DFT results

1. Ge$_2$HfZrO$_6$ (Pm, No. 6): DFT (r2SCAN) volume 14 Å³/atom
2. ScNbBi (I4/mmm, No. 139): PBEsol+DMFT largest lasting moment of a d shell in the paramagnet 0.120 μB, largest instantaneous moment of a d shell 1.732 μB, mass enhancement of the quasiparticles 1.065
3. HfZr2TiO8 (C222), +3% biaxial strain in the (010) plane: GW (G0W0 from r²SCAN) calculated smallest direct gap 4.534 eV
4. Co3PtNi2 (P2/m): DFT-PBEsol volume 11 Å³/atom
5. C$_9$H$_8$BrNO$_2$ (P$\bar{1}$, No. 2), at 6 GPa: r²SCAN+D3(BJ) hole mass (harmonic mean over directions) 0.795 m_e
6. CdBi$_2$S$_4$ (R$\bar{3}$m, No. 166): rSCAN (remark: doubtful: it includes the strain energy of another functional's geometry) formation energy -0.5 eV/atom
7. SrMgSn$_2$O$_6$ (R3, No. 146): MS1 hole mass (harmonic mean over directions) 3.236 m_e
8. Gd$_2$Cu$_2$AlGa$_5$ (Amm2, No. 38): PET-OMat-S (machine-learned potential) volume 18 Å³/atom
9. La$_2$PdCdSb$_2$O$_2$ (P$\bar{4}$m2, No. 115): MS-PBEl (remark: doubtful: it includes the strain energy of another functional's geometry) formation energy -1.8 eV/atom
10. TiZrCN (P4mm): DFT-PBEsol refractive index at 589 nm 2.435, refractive index at 193 nm 2.013, extinction coefficient at 193 nm 1.863
11. GdY$_2$Ag$_3$In$_3$ (Amm2, No. 38), (001) in-plane biaxial strain of +0.5%: PET-OMat-S (machine-learned potential) energy relative to the unstrained cell 0.402 meV/atom, mean in-plane stress, positive in tension 0.522 GPa
12. BaGaBO$_4$ (Pnma, No. 62): GW (G0W0 from r²SCAN) calculated band gap 5.8 eV
13. Ga$_2$B$_3$N$_5$ (Cm, No. 8), (010) plane strained biaxially by +1.5%, remaining dimensions unchanged: hybrid DFT (HSE06) calculated smallest direct gap 4.976 eV, energy relative to the unstrained cell 7.881 meV/atom, mean in-plane stress, positive in tension 11.06 GPa
14. Mo6AgSe8 (R-3): DFT-PBEsol formation energy -0.5 eV/atom
15. Hg2MgSTe2 (I-4m2), +0.5% biaxial strain in the (110) plane: PET-OMat-S (machine-learned potential) volume 33 Å³/atom
16. Sc2O (P-3m1): SevenNet-l3i5 (machine-learned potential) elastic constant C44 67.48 GPa, Poisson's ratio (Hill average) 0.246, longitudinal speed of sound in a polycrystal 7.023 km/s, transverse speed of sound in a polycrystal 4.075 km/s, elastic Debye temperature 544.2 K
17. Ti$_3$Nb$_2$C$_4$ (C2/m, No. 12): DFT-PBEsol density of states within about 0.2 eV of the Fermi level 0.352 states/eV per atom
18. Ru9Ir (P-6m2): DFT (r2SCAN) volume 14 Å³/atom
19. Cs2Rb2HgSb2 (R-3m): DFT (LDA) bulk modulus 16 GPa
20. Hf$_3$VO$_8$ (Pm, No. 6): DFT-PBEsol largest spin moment on one atom 0.947 μB
21. Ga2Al6P6BiSb (Cm), at 1 GPa: DFT-PBEsol volume 22 Å³/atom
22. Zr$_2$Rh$_4$FeNi (Cmmm, No. 65): DFT (r2SCAN) magnetic moment 0.6 μB/atom
23. In$_3$GaP$_3$Sb (Cm, No. 8), ε_[010] = +1.5%, uniaxial: DFT (r2SCAN) energy relative to the unstrained cell 1.457 meV/atom, uniaxial stress, positive in tension 1.198 GPa
24. C$_{10}$H$_{18}$Br$_2$N$_4$S$_2$Sn (P$\bar{1}$, No. 2), at 3 GPa: DFT (LDA) calculated smallest direct gap 3.390 eV